First-principles data

formula	space group	system	functional	remark	result
PtOF2	Pca21	O-on-F antisite defect (OF), Wyckoff site 4a, x = 0.16, y = 0.73, z = 0.17	r2SCAN+rVV10 with HSE06 band edges	further charges may be stable	300 K emission peak width (FWHM) for capture of a VBM hole by the -1 charge state 0.25 eV
ZnRh2O4	Fd-3m	interstitial O	r2SCAN with HSE06 band edges	further charges may be stable	300 K emission peak width (FWHM) for capture of a VBM hole by the -2 charge state 0.30 eV